Calculated properties

MoS2 (5 ML, layer sequence AbA BaB AbA BaB AbA), sites lettered from the bottom, anions in capitals; rev-vdW-DF2 with spin-orbit coupling (remark: not checked against measurements); valence band maximum at the Γ point with respect to the top-surface vacuum level -5.550 eV; VBM weight on layer 1 from the bottom 6 %; VBM weight on layer 2 from the bottom 26 %; VBM weight on layer 3 from the bottom 38 %; VBM weight on layer 4 from the bottom 26 %; VBM weight on layer 5 from the bottom 6 %
WS2 (4 ML, layer sequence AbA BcB CbC BcB), sites lettered from the bottom, anions in capitals; LDA (remark: not checked against measurements); E_VBM − E_vac (top side) -5.323 eV; conduction band minimum relative to the top vacuum level -4.331 eV
5-layer stack of BN in Ab Ba Ac Ca Ac stacking, sites lettered from the bottom, anions in capitals; rev-vdW-DF2 with spin-orbit coupling (remark: not checked against measurements); E_VBM − E_vac (top-side vacuum, k at 0.95 of Γ→K) -5.897 eV; VBM weight on layer 1 from the bottom 63 %; VBM weight on layer 2 from the bottom 37 %; VBM weight on layer 3 from the bottom 0.00 %; VBM weight on layer 4 from the bottom 0.00 %; VBM weight on layer 5 from the bottom 0.00 %